First-principles data

C11H16Cl2CuN4 (space group P-1) by r²SCAN+rVV10 -> avg. Bader vol. (N) 11.5 Å^3, avg. Bader vol. (H) 6.0 Å^3, avg. Bader vol. (Cu) 12.1 Å^3, avg. Bader vol. (C) 9.4 Å^3, avg. Bader vol. (Cl) 29.3 Å^3
TaPd3Au2 (space group Cmmm) by r²SCAN -> formation energy -0.30 eV atom⁻¹
Sr3Mg2Al7 (space group R-3m) by r²SCAN (remark: metallic, and in good metals electrons carry most of the heat) -> ratio of bulk to shear moduli (K/G) 1.30, longitudinal speed of sound 5.87 km s⁻¹, transverse elastic wave velocity vt 3.62 km s⁻¹, vm 3.99 km s⁻¹, Debye temp. 417 K, amorphous limit of the lattice thermal conductivity 0.90 W/(m·K)
Al2TeO6 (space group Pnnm) by r²SCAN -> occupation n_3p per Al atom 0.7, centre of gravity of the occupied Al 3p states with respect to the top of the valence band -4.18 eV, occupation n_5s per Te atom 0.7, centre of gravity of the occupied Te 5s states with respect to the top of the valence band -9.72 eV, occupation n_5p per Te atom 1.3, centre of gravity of the occupied Te 5p states with respect to the top of the valence band -5.72 eV
Fe3B4 (space group Immm) by r²SCAN -> R(450 nm) 45 %, R(550 nm) 46 %, R(633 nm) 48 %, R(650 nm) 48 %
Rb3NpCl7 (space group Cm) by r²SCAN+rVV10 shifted to the HSE06 gap -> photon energy at which the direct absorption coefficient reaches 1 μm⁻¹ 3.02 eV, calculated optical absorption onset relative to Eg 0.06 eV, photon energy at which the direct absorption coefficient reaches 10 μm⁻¹ 4.53 eV, direct optical absorption coefficient α at λ = 589 nm 0.00 per μm, ideal PCE at 0.5 μm absorber thickness (direct transitions only) 3.6 %
Na7O2I3 (space group Cmmm) by r²SCAN+rVV10 shifted to the HSE06 gap -> long-wavelength refractive index 1.79, ε∞ 3.20, 589 nm refractive index 1.84, long-wavelength Δn 0.010, double refraction for 589 nm light 0.010, Abbe number Vd 21
YInBr4 (space group C2/m) by r²SCAN+rVV10 -> electron effective mass along b 0.43 m0, effective mass of electrons along the crystallographic a axis 1.2 m0
Co2TeSe3 (space group C2/m) by r²SCAN+rVV10 -> DOS at the Fermi level 0.48 per eV per atom
Na2LaIrH8 (space group P-3m1) by r²SCAN -> E_coh (SOC) 3.08 eV atom⁻¹
Y2Pd3GaAl4 (space group P-4m2) by r²SCAN -> bare conduction-electron plasma energy Ep 4.91 eV, minimum Drude plasma frequency over polarization directions 3.21 eV, lowest plasmon energy ħω_pl 14.26 eV, plasmonic quality factor −ε1/ε2 at 633 nm 0.85, αs (opaque sample) 36 %, luminous transmittance of a 10 nm thick film 39 %
GdIrIn (space group P-62m) by r²SCAN -> occupation n_5d per Gd atom 2.1, normalized first moment of the occupied Gd 5d projected density of states about EF -2.63 eV, occupation n_4f per Gd atom 7.1, normalized first moment of the occupied Gd 4f projected density of states about EF -5.06 eV, occupation n_5d per Ir atom 8.2, normalized first moment of the occupied Ir 5d projected density of states about EF -2.30 eV